Calculated properties

substitutional potassium on an nickel site in a-Ni<sub>55</sub>W<sub>45</sub> (mean over sites) was studied in r2SCAN (remark: a learned potential made the glass), where its Bader charge of K equals 0.47 e, its volume assigned to potassium by Bader partitioning of the charge density equals 12.3 Å3, its magnetic moment of K equals 0 Bohr magnetons and its nearest-neighbor distance of K equals 2.38 Å. interstitial K in amorphous ZnSnO<sub>3</sub> (charge +1, mean over cells) was studied in r2SCAN (remark: a learned potential made the glass), where its Bader charge of K in the initial state of the migration equals 0.81 e, its net spin moment at the start of migration equals 0.0 Bohr magnetons, its nearest-neighbor distance of K in the initial state of migration equals 2.46 Å and its distortion energy of the amorphous matrix in the initial state of migration equals 1.53 eV. Within r2SCAN, an extra K atom in amorphous WSi2 (relaxed from the largest voids, mean over sites) (remark: a learned potential made the glass) is found to have a Bader effective charge of K at its stable site, positive for electron loss of 0.59 e, a QTAIM atomic volume of K at the equilibrium position of 13.9 Å3, a magnetic moment of K at rest of 0 Bohr magnetons and a nearest-neighbor distance of K in the relaxed structure of 2.71 Å. A potassium atom occupying an aluminum lattice site in Al<sub>3</sub>Ti (space group #139) (the lowest of the inequivalent sites) was studied in r2SCAN, where its Bader charge on K equals 0.43 e, its local magnetic moment on K equals 0.08 Bohr magnetons, its relaxation volume ΔV<sub>rel</sub> equals 16.4 Å3, its shortest potassium-titanium distance equals 2.85 Å and its shortest potassium-aluminum distance equals 2.98 Å.